Simulation summary

crystal, space group, method, remark, result
TaNbGaB (tantalum niobium gallium boride), No. 164, DFT-r2SCAN, -, Ta 5d orbital occupancy per atom 3.9; Ta 5d-band center vs. EF (occupied states) -2.81 eV; Nb 4d orbital occupancy per atom 4.1; Nb 4d-band center vs. EF (occupied states) -2.54 eV; Ga 4s orbital occupancy per atom 1.2; Ga 4s-band center vs. EF (occupied states) -6.16 eV
Ba₂GaSnS₅ (barium gallium tin sulfide), No. 36, r²SCAN+rVV10, "metallic, and in good metals electrons carry most of the heat", B/G 2.48; longitudinal sound velocity 4.04 km/s; shear wave velocity 2.07 km/s; mean sound speed 2.32 km/s; Debye temperature θD 234 K; minimal lattice thermal conductivity (k_min) 0.52 W/mK
C₁₀S₂Cl₆, No. 7, r²SCAN+rVV10, -, energy above the convex hull 144 meV atom⁻¹; energy of cohesion 5.07 eV atom⁻¹; density 2.18 g/cm3
Sc3Pd2Si4, C2/m, DFT-r2SCAN, -, Sc-3d N(EF) per eV per Sc atom 0.56; Pd-4d N(EF) per eV per Pd atom 0.17; Si-3p N(EF) per eV per Si atom 0.18
Sr₂Au₆ZnSn intermetallic, No. 12, DFT-r2SCAN, -, Vzz at the Sr nucleus 0.84 ×10²¹ V/m²; electric field gradient asymmetry η at the strontium nucleus 0.49; Sr quadrupolar coupling magnitude 6.16 MHz; Sr NQR frequency ν_NQR (highest line) 1.01 MHz; Vzz at the Zn nucleus -6.16 ×10²¹ V/m²; electric field gradient asymmetry η at the zinc nucleus 0.33
K3Pu2ZrS6, C2/m, r²SCAN+rVV10, -, Js 0.42 T; electron spin polarisation at εF 100 %
Li₂CaZrS₄ (lithium calcium zirconium sulfide), No. 10, DFT-r2SCAN, -, ΔEf -1.86 eV atom⁻¹
K₂MgO₂ (potassium magnesium oxide), No. 72, DFT-r2SCAN, -, ΔEf -1.89 eV atom⁻¹
Re₂NS₂Cl₁₁, No. 15, r²SCAN+rVV10, -, Vzz at the Re nucleus 1.69 ×10²¹ V/m²; electric field gradient asymmetry η at the rhenium nucleus 0.80; Re quadrupolar coupling magnitude 79.5 MHz; Re NQR frequency ν_NQR (highest line) 21.7 MHz; Vzz at the N nucleus -7.72 ×10²¹ V/m²; electric field gradient asymmetry η at the nitrogen nucleus 0.04
ordered In₀.₅Al₀.₅Se, No. 8, r²SCAN+rVV10, -, energy above the convex hull 68 meV atom⁻¹; energy of cohesion 3.72 eV atom⁻¹; density 4.68 g/cm3
Hf6NiTe2, P-62m, DFT-r2SCAN, -, distance between the nearest hafnium and nickel atoms 2.57 angstrom; distance between the nearest hafnium and tellurium atoms 2.95 angstrom
RaHgF₅ (radium mercury fluoride), No. 71, DFT-r2SCAN, -, Hg 5d orbital occupancy per atom 9.5; Hg 5d-band center vs. EF (occupied states) -5.21 eV; F 2p orbital occupancy per atom 5.7; F 2p-band center vs. EF (occupied states) -2.58 eV